DFT results

MgCoGa2 (Pnma); r2SCAN meta-GGA; E_form -0.2 eV per atom
Re6La4O19 (No. 197); r2SCAN+rVV10; E_form -2.5 eV per atom
AgTiP2S6 (C2); r2SCAN+rVV10; E_form -0.6 eV per atom
AcSBr (P21/c); r2SCAN+rVV10; E_form -2.5 eV per atom
KAs3O6 (No. 4); HSEsol; E_form -1.4 eV per atom
KSr2Y2Ge2O12As (No. 142); HSE06 hybrid DFT; E_form -2.6 eV per atom
VCoCuO4 (No. 63); r2SCAN+U; E_form -1.7 eV per atom
copper oxoselenite (Cu2O(SeO3)) (No. 198); r2SCAN+U; E_form -0.9 eV per atom
ReBa2TlO6 (No. 12); r2SCAN meta-GGA; E_form -2.3 eV per atom
Zn12Y (No. 139); r2SCAN meta-GGA; E_form -0.2 eV per atom
Na3SeF (No. 127); r2SCAN meta-GGA; E_form -1.9 eV per atom
strontium nitride fluoride (Sr2NF) (No. 166); r2SCAN+rVV10; E_form -2.1 eV per atom
Pt2Ir3Nb3 (No. 86); r2SCAN meta-GGA; E_form -0.6 eV per atom
OsSc2Si2 (No. 55), no spin; r2SCAN meta-GGA; E_form -0.9 eV per atom
W8Hg3Se16 (No. 164); r2SCAN+rVV10; E_form -0.5 eV per atom
Pt2Co (No. 186); r2SCAN meta-GGA; E_form -0.1 eV per atom
Mo2TaC3 (No. 194); r2SCAN meta-GGA; E_form -0.3 eV per atom
Zr6Pb3C4 (R3m); r2SCAN meta-GGA; E_form -0.8 eV per atom
Hf4LaBa2TlO12 (No. 6); r2SCAN meta-GGA; E_form -3.5 eV per atom
tin hexaselenohypodiphosphate (Sn2P2Se6) (No. 148); r2SCAN meta-GGA; E_form -0.3 eV per atom
Al3GaCa2O8 (No. 6); r2SCAN meta-GGA; E_form -3.1 eV per atom
Tl4LiF5 (No. 87); r2SCAN meta-GGA; E_form -2.1 eV per atom
Ni2CoSi3 (No. 65); r2SCAN meta-GGA; E_form -0.4 eV per atom
Zn3CaAs3 (No. 194); r2SCAN meta-GGA; E_form -0.5 eV per atom
Ta7PbO19 (No. 3); r2SCAN meta-GGA; E_form -2.9 eV per atom
Sn5In36CuNi17Na (No. 1); r2SCAN meta-GGA; E_form -0.2 eV per atom
BiNi2Te (No. 99); r2SCAN meta-GGA; E_form 0.0 eV per atom
Ta3Nb3Sb2 (P4mm); r2SCAN meta-GGA; E_form -0.1 eV per atom
Ta15C13 (No. 166); r2SCAN meta-GGA; E_form -0.7 eV per atom
MgLiKTe2 (No. 14); r2SCAN meta-GGA; E_form -1.2 eV per atom
RuMg (No. 129); r2SCAN meta-GGA; E_form 0.0 eV per atom
Be7Cd31Tl2S40 (No. 1); r2SCANh; E_form -0.8 eV per atom